Simulation summary

crystal & symmetry & theory & remark & energy of formation [eV per atom] & expt. \\
\hline
Ga2AlN3 & Cm & MACE-MPA-0 (machine-learned potential) & - & -0.84 & - \\
ScPt$_{6}$Ga & P4/mmm & optB88-vdW & doubtful: it includes the strain energy of another functional's geometry & -0.75 & - \\
MgMnSTe & P4/mmm & vdW-DF-cx & not the ground state; doubtful: it includes the strain energy of another functional's geometry & -0.63 & - \\
CaCu$_{4}$In$_{2}$Sn & R$\bar{3}$m & r²SCAN & - & -0.05 & - \\
Pb3HgS4 & P-43m & r²SCAN-L & - & -0.36 & - \\
La$_{2}$AsBi & P4/mmm & MS1 & - & -1.33 & - \\
AgCu & P4/mmm & WC & - & 0.09 & - \\
CoNiRhSe$_{4}$ & Cm & PET-OMat-S (machine-learned potential) & - & -0.30 & - \\
YSc2Hf3N6 & C2/m & PET-OMAD-S (machine-learned potential) & - & -2.05 & - \\
ZrRuCoGa & F$\bar{4}$3m & PET-OMat-S (machine-learned potential) & - & -0.50 & - \\
LiScZr$_{2}$O$_{6}$ & R3 & SevenNet-0+D3(BJ) (machine-learned potential) & - & -3.26 & - \\
CrFe$_{2}$Al & P4/mmm & TPSS & doubtful: it includes the strain energy of another functional's geometry & -0.15 & - \\
AlAs & I4/mmm & WC & doubtful: it includes the strain energy of another functional's geometry & -0.27 & AlAs (F-43m): formation enthalpy = -29 kcal/mol \\
MgLuAg$_{2}$ & P4/mmm & r²SCAN+SOC & doubtful: it includes the strain energy of another functional's geometry & -0.25 & - \\
Lu$_{2}$FeGaC & P4/mmm & PBEsol & - & -0.48 & - \\
MgZrO3 & P4mm & vdW-DF2 & - & -3.17 & - \\
Sn$_{2}$LaTaO$_{6}$ & R$\bar{3}$ & PBEsol & - & -2.33 & - \\
HfSnSeTe$_{3}$ & Pm & r²SCAN+rVV10 & - & -0.65 & - \\
Ni$_{3}$In$_{2}$ & P$\bar{3}$m1 & PET-OMat-S (machine-learned potential) & - & -0.01 & - \\
YGaSn & P6/mmm & PBEsol & - & -0.46 & - \\
BeMg3Se2Te2 & Pmm2 & WC & doubtful: it includes the strain energy of another functional's geometry & -0.85 & - \\
Mg$_{3}$La$_{3}$RuPd$_{2}$ & P$\bar{6}$2m & r²SCAN & - & -0.49 & - \\
CaIr2In7 & I4/mmm & r²SCAN+rVV10+SOC & - & -0.34 & - \\
Co3Ga2In2 & R-3m & r²SCAN & - & 0.08 & - \\